crystal  symmetry  theory  average Y nearest-neighbor distance [angstrom]  average Lu nearest-neighbor distance [angstrom]
Lu2O3S3Y2  Pm, no. 6  DFT-PBEsol  2.238  2.229